S substituting for Si at the (113) twin boundary in C54 TiSi2 (1.4 solute atoms per nm², with a the shortest axis and c the longest) was studied in r2SCAN, where its shortest S-Ti distance equals 2.32 Å, its shortest S-Si distance equals 2.54 Å, its Bader charge of the S solute equals -1.36 e and its expansion normal to the boundary, relative to the clean one equals 0.00 Å.